DFT-r2SCAN gives Ca4ZrTi3Ge4O20 in P-1, no. 2 an electrons per atom (filled shells, Zr 4d) of 1.7, a band centre from the valence band top (filled shells, Zr 4d) of -3.05 eV, an electrons per atom (filled shells, Ti 3d) of 1.9, a band centre from the valence band top (filled shells, Ti 3d) of -2.93 eV, an electrons per atom (filled shells, Ge 4s) of 0.5 and a band centre from the valence band top (filled shells, Ge 4s) of -6.81 eV.